DFT results

Formula, Space group, Functional, Average bond length from S to its 6 closest atoms [angstrom]
Li4Ag4SO3, "Imm2, no. 44", DFT (PBE), 2.397